Calculated properties

W4TaTi3 (space group Cmm2, no. 35), (100) slab, 6.3 Å film | PBEsol | work function 3.9 eV
WO2 (space group Fm-3m), (111) surface, 14.1 Å film | optB86b-vdW | work function 3.8 eV [measured: WO2 (P21/c): work function 4.95 eV]
Pd4RuTi3 (space group P4/mmm, no. 123), (110) slab, 6.7 Å film | BEEF-vdW | work function 4.6 eV
V2Al3 (space group P4132), (001) surface, 8.3 Å film | LDA | work function 4.1 eV
V2Ta3C5, thin (100)-oriented layer, about 9 Å thick ({211} on the underlying cubic axes) | r2SCAN | work function 4.2 eV
Ru4Co, (0001) film, about 11 Å thick ({111} on the underlying cubic axes), with Ir for the outermost Ru | HISS (remark: doubtful) | work function 5.4 eV
NiPt2 (space group I4/mmm, no. 139), (001) slab, 16.5 Å film | rVV10 | work function 5.8 eV
Au2Sb (space group P63/mmc, no. 194), (0001) slab, 4.3 Å film | r2SCAN+SOC | work function 4.8 eV
BaZn2InSn, (100) film, about 9 Å thick (on the ordered crystal's own axes), with Ga for the outermost In | vdW-DF-C09 | work function 3.1 eV
Ni8N (space group Fm-3m, no. 225), (111) slab, 12.3 Å film | HISS (remark: doubtful: this k-mesh is coarse for a metal) | work function 4.5 eV
AgZr4 (space group I4/m, no. 87), (110) slab, 5.0 Å film | r2SCAN | work function 3.3 eV
Mg5Pd4Sn (space group P4/mmm), (110) surface, 6.6 Å film | PBEsol | work function 4.1 eV